Within optB88-vdW//rev-vdW-DF2, the reaction Al(EtCp)* → Al* + (EtCp)* on Al/Ir-terminated IrAl(110) (remark: the same calculation in rev-vdW-DF2 missed its lab check; the saddle has no imaginary mode on a rigid slab) is found to have an activation barrier from the adsorbed reactant of 1.25 eV and an energy of the transition state relative to the gas-phase reactant of -2.27 eV.
CH3CC* → CH2CC* + H* on Mo(321) was studied in rev-vdW-DF2 (remark: this method missed its lab check), where its activation barrier from the adsorbed reactant equals 0.47 eV.
HCHO* → CH2* + O* on Rh(211) was studied in RPBE//rev-vdW-DF2, where its activation barrier from the adsorbed reactant equals 1.25 eV and its energy of the transition state relative to the gas-phase reactant equals 0.41 eV.
the dissociation of Si(CH3)(OC(CF3)(CHC(CF3)(O)))* into SiOC(CF3)(CHC(CF3)(O))* and CH3* on the Cu(111) surface was studied in RPBE//rev-vdW-DF2, where its activation barrier from the adsorbed reactant equals 1.51 eV.
CH3C(O)O* → CH3CO* + O* on Ir(211) was studied in RPBE//rev-vdW-DF2, where its activation barrier from the adsorbed reactant equals 1.57 eV.
the formation of adsorbed hydrogen and iodine atoms from adsorbed HI on silicon-terminated hexagonal MoSi2(10-11) was studied in optB88-vdW//rev-vdW-DF2 (remark: the same calculation in rev-vdW-DF2 missed its lab check), where its activation barrier from the adsorbed reactant equals 0.06 eV and its energy of the transition state relative to the gas-phase reactant equals -0.30 eV.
Within r2SCAN+rVV10//rev-vdW-DF2, the elementary step Al(CH3CH(CH2)CH3)F2* → Al(CH3CH(CH2)CH3)F* + F* over γ-TiAl(110) with Al termination (remark: the same calculation in rev-vdW-DF2 missed its lab check; the slab's lower magnetic state isn't used) is found to have an activation barrier from the adsorbed reactant of 0.73 eV and an energy of the transition state relative to the gas-phase reactant of -1.57 eV.
CH2CH* → C2H2* + H* on the Si-terminated C54-TiSi2(111) surface was studied in RPBE//rev-vdW-DF2, where its activation barrier from the adsorbed reactant equals 0.73 eV.
the reaction Ru(EtCp)(dmpd)* → Ru(cyclo[C(CH2CH3)CCHCHCH])(dmpd)* + H* on Ru(10-15) (dmpd: 2,4-dimethylpentadienyl) was studied in RPBE//rev-vdW-DF2 (remark: the barrier may be far too high, as the path may not begin at the reactant's lowest pose), where its activation barrier from the adsorbed reactant equals 1.06 eV and its energy of the transition state relative to the gas-phase reactant equals -0.48 eV.
the reaction Ni(Me-amd)2* → Ni(CH3NC(CH3)NCH2)(Me-amd)* + H* on Ni/Si-terminated NiSi(111) (Me-amd: N,N'-dimethylacetamidinate) was studied in optB88-vdW//rev-vdW-DF2 (remark: the same calculation in rev-vdW-DF2 missed its lab check), where its activation barrier from the adsorbed reactant equals 1.42 eV and its energy of the transition state relative to the gas-phase reactant equals -3.54 eV.
the reaction TaH(Cp)* → TaH* + (Cp)* on Si-terminated TaSi2(10-12) was studied in rev-vdW-DF2 (remark: this method missed its lab check), where its activation barrier from the adsorbed reactant equals 2.91 eV.
Within optB88-vdW//rev-vdW-DF2, the reaction SiF2N(CH3)2* → SiFN(CH3)2* + F* on Si-terminated Mo3Si(110) (remark: the same calculation in rev-vdW-DF2 missed its lab check) is found to have an activation barrier from the adsorbed reactant of 0.80 eV.
the reaction Al(C2H5)2(MeCp)* → Al(C2H5)2* + (MeCp)* on Al/Sc-terminated Al3Sc(111) was studied in RPBE//rev-vdW-DF2, where its activation barrier from the adsorbed reactant equals 0.11 eV and its energy of the transition state relative to the gas-phase reactant equals 0.20 eV.
Within rev-vdW-DF2, the reaction BC* → B* + C* on Si-terminated IrSi(011) (axes b < a < c) (remark: this method missed its lab check; the surface itself rearranges) is found to have an activation barrier from the adsorbed reactant of 1.56 eV.
the reaction Al(CH3CH(CH2)CH3)(Cp)* → Al(CH3CH(CH2)CH3)* + (Cp)* on Al-terminated RuAl(100) was studied in r2SCAN+rVV10//rev-vdW-DF2 (remark: the same calculation in rev-vdW-DF2 missed its lab check), where its activation barrier from the adsorbed reactant equals 0.82 eV.
Within RPBE//rev-vdW-DF2, the adsorbed-state conversion of Ti(NH2)F3 into Ti(HF)(NH)F2 on (100)-oriented TiN with nitrogen/titanium surface termination is found to have an activation barrier from the adsorbed reactant of 2.52 eV.
Within RPBE//rev-vdW-DF2, the reaction Mo(NH2)F* → Mo(HF)(NH)* on Mo/N-terminated β-Mo2N(001) is found to have an activation barrier from the adsorbed reactant of 2.25 eV.
Within optB88-vdW//rev-vdW-DF2, the reaction Ni(acac)* → Ni* + acac* on Al/Ni-terminated NiAl(110) precovered with 6.4 O per nm² (0.94 nm² cell, acac: acetylacetonate) (remark: the same calculation in rev-vdW-DF2 missed its lab check on clean surfaces' barriers; the surface itself rearranges; the saddle has no imaginary mode on a rigid slab; the search may have missed a lower arrangement of the layer) is found to have an activation barrier from the adsorbed reactant of 0.64 eV.